GGA-PBEsol gives Pt<sub>6</sub>Ga<sub>8</sub>Si (R-3) a density of states within about 0.4 eV of the Fermi level of 0.210 states/eV per atom. vdW-DF3-opt1 gives SrRu2GeAs (Fmm2) (Fmm2 order) a density of states within about 0.4 eV of the Fermi level of 0.477 states/eV per atom. r2SCAN+D3(BJ) predicts that V<sub>3</sub>ZrS<sub>3</sub>Se<sub>5</sub> (Cm) (constrained to the Hf<sub>3</sub>ZrS<sub>3</sub>Se<sub>5</sub> lattice) has a density of states within about 0.4 eV of the Fermi level of 0.567 states/eV per atom, a spin polarisation near the Fermi level of 69.87 % and a largest spin moment on one atom of 1.591 μB. HSE06 predicts that Ni<sub>5</sub>In<sub>2</sub> (Cccm) has a density of states within about 0.4 eV of the Fermi level of 0.435 states/eV per atom. r²SCAN gives Cs2LiRuC6N6 (Fm-3m) a density of states within about 0.4 eV of the Fermi level of 0.252 states/eV per atom, a spin polarisation near the Fermi level of -90.50 % and a largest spin moment on one atom of 0.518 μB. r²SCAN predicts that Hf8NiCo3 (P4/mmm) (+2.25% biaxial strain in the (001) plane, other dimensions held) has a density of states within about 0.4 eV of the Fermi level of 0.874 states/eV per atom, a spin polarisation near the Fermi level of -5.90 %, a largest spin moment on one atom of 1.568 μB, an energy relative to the unstrained cell of 16.45 meV/atom and a mean in-plane stress, positive in tension of 6.341 GPa. HSE06 predicts that SnAl<sub>2</sub>GeP<sub>4</sub> (Fmm2) has a density of states within about 0.4 eV of the Fermi level of 0.138 states/eV per atom. r²SCAN gives Ti<sub>12</sub>HfIn<sub>3</sub> (Imm2) (at a pressure of 1.5 GPa) a density of states within about 0.4 eV of the Fermi level of 1.069 states/eV per atom. rev-vdW-DF2 predicts that InGa2Te4 (Pm) has a density of states within about 0.4 eV of the Fermi level of 0.220 states/eV per atom. r2SCAN+rVV10 predicts that Ta<sub>2</sub>VSnSe<sub>8</sub> (P3m1) (uniaxial strain ∥ [11-20]: -1%) has a density of states within about 0.4 eV of the Fermi level of 0.423 states/eV per atom, a spin polarisation near the Fermi level of 31.81 %, a largest spin moment on one atom of 1.456 μB, an energy relative to the unstrained cell of 0.376 meV/atom and a uniaxial stress, positive in tension of -1.002 GPa. GGA-PBEsol predicts that Fe<sub>4</sub>CoNi<sub>3</sub> (Fmm2) (remark: not the ground state) has a density of states within about 0.4 eV of the Fermi level of 1.311 states/eV per atom and a largest spin moment on one atom of 2.225 μB. r²SCAN gives VCoSi (Pnma) (+3% (010) biaxial strain, out-of-plane dimension fixed) a density of states within about 0.4 eV of the Fermi level of 0.686 states/eV per atom and a mean in-plane stress, positive in tension of 13.46 GPa. WC gives WIr2Co (I4/mmm) (spins up-down-up-down) a density of states within about 0.4 eV of the Fermi level of 1.045 states/eV per atom, a largest spin moment on one atom of 0.000 μB and an energy relative to the parallel start of 42.64 meV per Co atom. r²SCAN gives Hf<sub>2</sub>TiCrN<sub>4</sub> (Imma) (46% unlike-species pairs, Imma ordering) a density of states within about 0.4 eV of the Fermi level of 0.418 states/eV per atom, a spin polarisation near the Fermi level of 4.70 %, a largest spin moment on one atom of 2.416 μB and an energy relative to the Cmmm order of 9.526 meV/atom. GGA-PBEsol gives Fe<sub>7</sub>Co<sub>5</sub>PtNi (P4mm) (at a pressure of 20 GPa) a density of states within about 0.4 eV of the Fermi level of 0.974 states/eV per atom, a spin polarisation near the Fermi level of -53.00 % and a largest spin moment on one atom of 2.653 μB. r²SCAN gives Ti3C2Si (P63/mmc) (+1% biaxial strain in the (10-10) plane) a density of states within about 0.4 eV of the Fermi level of 0.307 states/eV per atom, an energy relative to the unstrained cell of 3.208 meV/atom and a mean in-plane stress, positive in tension of 4.186 GPa. r²SCAN predicts that Nb<sub>2</sub>MnSe<sub>4</sub> (C2/m) (ferromagnetic (001) sheets with alternating magnetization) has a density of states within about 0.4 eV of the Fermi level of 0.331 states/eV per atom and a largest spin moment on one atom of 4.119 μB. GAM gives Rh6Zn3Al2Ga (Cmmm) a density of states within about 0.4 eV of the Fermi level of 0.312 states/eV per atom. mBEEF gives Mg<sub>12</sub>Ag<sub>2</sub>AlGa (Cmmm) (biaxially strained by -1% in the (001) plane) a density of states within about 0.4 eV of the Fermi level of 0.364 states/eV per atom. HSE06 predicts that MoVSeTe<sub>3</sub> (P3m1) has a density of states within about 0.4 eV of the Fermi level of 0.288 states/eV per atom, a spin polarisation near the Fermi level of 15.58 % and a largest spin moment on one atom of 1.610 μB. GGA-PBEsol gives Pt<sub>7</sub>Ge<sub>2</sub>Si<sub>2</sub> (P3m1) a density of states within about 0.4 eV of the Fermi level of 0.355 states/eV per atom. LDA (VWN) predicts that Ag<sub>3</sub>Cu<sub>3</sub>Pt (Cmcm) (biaxially strained by +1% in the (100) plane) has a density of states within about 0.4 eV of the Fermi level of 0.310 states/eV per atom. GGA-PBEsol gives Zr<sub>4</sub>Ni<sub>5</sub>Ag<sub>3</sub>Sn<sub>4</sub> (P-43m) a density of states within about 0.4 eV of the Fermi level of 0.379 states/eV per atom. rev-vdW-DF2 gives Fe<sub>7</sub>Pt<sub>3</sub>PdNi<sub>3</sub> (P4mm) (constrained to the Fe<sub>7</sub>Co<sub>3</sub>PdNi<sub>3</sub> lattice) a density of states within about 0.4 eV of the Fermi level of 0.963 states/eV per atom, a spin polarisation near the Fermi level of -31.63 % and a largest spin moment on one atom of 2.638 μB. LDA gives PtPd3Fe4 (I4/mmm) (no spin) a density of states within about 0.4 eV of the Fermi level of 2.109 states/eV per atom. vdW-DF2 gives Al<sub>4</sub>Zr<sub>2</sub>C<sub>5</sub> (R-3m) (biaxially strained by +0.75% in the (10-10) plane) a density of states within about 0.4 eV of the Fermi level of 0.164 states/eV per atom. GGA-PBEsol gives AuSnSb (P4/nmm) (remark: doubtful) a density of states within about 0.4 eV of the Fermi level of 0.330 states/eV per atom and an energy relative to the F-43m order of 6.958 meV/atom. HSE06 predicts that In<sub>2</sub>SnSe (Pmn2<sub>1</sub>) (remark: doubtful) has a density of states within about 0.4 eV of the Fermi level of 0.079 states/eV per atom. mBEEF predicts that CoAg (R-3m) (spin-unpolarized) has a density of states within about 0.4 eV of the Fermi level of 1.435 states/eV per atom. r2SCAN+D3(BJ) gives Sb10Te3 (R-3m) a density of states within about 0.4 eV of the Fermi level of 0.182 states/eV per atom. PBEsol+SOC gives CoPt<sub>7</sub> (Fm-3m) (ferromagnetic order) a density of states within about 0.4 eV of the Fermi level of 1.330 states/eV per atom, a largest spin moment on one atom of 2.034 μB and a largest orbital moment on one atom, in size of 0.055 μB. r²SCAN gives Lu<sub>6</sub>O<sub>3</sub>N<sub>2</sub> (C2/m) (+1.5% (100) biaxial strain, out-of-plane dimension fixed) a density of states within about 0.4 eV of the Fermi level of 0.339 states/eV per atom and a mean in-plane stress, positive in tension of 5.178 GPa.